First-principles data

At the PBEsol level, monoclinic ordered Al$_{1.5}$In$_{0.5}$O$_{3}$ [C2/m, #12] (remark: doubtful: the cell and its end members may not have kept one structure) shows an energy of mixing from Al2O3 and In2O3 in the P63/mmc structure of 72.74 meV/atom.